DFT results

Task: estimate the r2SCAN meta-GGA result for Sb on the N site (SbN) in wurtzite GaN (P6₃mc, no. 186) (charge 0, atom: Ga with 3 N at 1.94 Å and 1 Sb at 2.37 Å, 2.4 Å from the defect).
Answer: Ga Bader charge q (ground state) 1.32 e and change in Ga Bader charge relative to the perfect crystal -0.29 e

Task: estimate the ωB97X-D3(BJ) result for a reaction intermediate of MoO₂F₂ + AlH(CH₃)₂ → MoH(O)₂F + Al(CH₃)₂F (ligand exchange, gas phase) (singlet state, after bond formation but before bond cleavage).
Answer: S − ΣS(free reactants) at 298 K, 1 bar -168.7 J/(mol K), length of the extra molybdenum-aluminum bond connecting the two reaction partners 2.96 angstrom, Mo–Al Mayer BO (additional inter-reactant bond) 0.18 and net Hirshfeld charge on the first reactant moiety -0.10 e

Task: estimate the harmonic transition-state theory on optB88-vdW//rev-vdW-DF2 result for scission of surface-bound WO₂(CH₃)Cl into surface-bound WO₂Cl and CH₃ on W(110) (remark: the same calculation in rev-vdW-DF2 missed its lab check on barriers; an earlier saddle may be higher; the saddle is mainly another motion than the bond's breaking).
Answer: log10 of the rate constant of the forward reaction in s⁻¹ at 200 °C 7.1, log10 of the rate constant of the forward reaction in s⁻¹ at 300 °C 7.9, log10 of the rate constant of the forward reaction in s⁻¹ at 400 °C 8.5 and log₁₀(k_−1/s⁻¹), reverse step, per site with θ = 1 for each reacting adsorbate, T = 300 °C 4.6

Q: What does DFT (PBEsol) give for a 6-atom Mo cluster on θ-TaN(0001) terminated by one monolayer of NH in the next N positions (remark: an idealized termination; the same calculation in r2SCAN+rVV10 missed its lab check; reactions weren't searched for, so a lower one may exist)?
A: The energy of the surface-bond-breaking configuration relative to the lowest-energy intact configuration is -2.96 eV.